Q: What does MACE-MPA-0 (machine-learned potential) give for a (100)-oriented surface of monoclinic titanium tantalum niobium nitride TiTa2Nb2N5 (C2/m) (thickness t = 13.9 Å)?
A: The surface energy σ is 1.35 J m⁻².

Q: What does RPBE give for trigonal Sn4Ge8Se3STe8 (P3m1)?
A: The effective mass of electrons is 0.29 m_0.

Task: estimate the LDA result for Cd substituting for Al (next to 10 Al and 2 Ni) in NiAl3 (Cmmm) (1 in 24) (remark: doubtful: it includes the strain energy of another functional's geometry).
Answer: energy of substitution 0.90 eV

Task: estimate the MACE-MPA-0 (machine-learned potential) result for tetragonal Mn-Fe-Ni compound MnFeNi2 (I-4m2) (remark: without LO-TO splitting).
Answer: maximum zone-center phonon frequency (no LO-TO splitting) 242 cm^-1

Q: What does PBEsol+SOC give for monoclinic Ti2WSi2Ge4 (C2)?
A: The calculated band gap is 0.00 eV.

Task: estimate the PBE result for a (010)-oriented surface of orthorhombic PdSi (thickness t = 5.2 Å).
Answer: surface energy σ 1.25 J m⁻²

Task: estimate the SCAN result for the Zn_Ni defect (site 1 of 3) in tetragonal Fe-Co-Ni compound Fe3Co2Ni3 (P-4m2) (dopant: Zn, 16.7%).
Answer: average DOS within approximately ±0.4 eV of the Fermi level 0.578 states/eV per atom, spin polarization near the Fermi level -52.65 %, net spin magnetic moment per cell 26.93 Bohr magnetons and maximum site-projected spin moment 2.902 Bohr magnetons

Task: estimate the PBEsol result for a (110)-oriented surface of L21 Co2FeAl (thickness t = 6.0 Å).
Answer: average nearest-neighbour interatomic distance 2.403 Å, distance between the top and bottom atomic planes of the slab 4.250 Å and shortest nearest-neighbor distance 2.383 Å

Task: estimate the PBE result for an ultrathin sheet of ordered CrCl1.5Br1.5.
Answer: calculated band gap 1.60 eV

Q: What does PBEsol give for a (001)-oriented surface of orthorhombic cesium strontium bromide CsSrBr3 (Pnma) (thickness t = 8.1 Å)?
A: The electron affinity (EA) is 2.21 eV.

Task: estimate the PBE result for trigonal lanthanum aluminum gallium oxide La3Al2GaO9 (P-3m1) (remark: doubtful).
Answer: hole eff. mass (directional harmonic avg.) 0.931 m_0

Q: What does LDA give for a (11-20)-oriented surface of trigonal ordered Mg0.5Zn0.5O (P3m1) (thickness t = 4.9 Å) (remark: doubtful: it includes the strain energy of another functional's geometry)?
A: The surface energy σ is 1.46 J m⁻².